Computed values

Formula	Symmetry	Theory	Result
InAlP₂	Pmm2	r²SCAN	cell volume per atom 23.0 Å^3/atom
Ag₂HgSiSTe₃	Cm	HSE	calculated Eg^dir 1.116 eV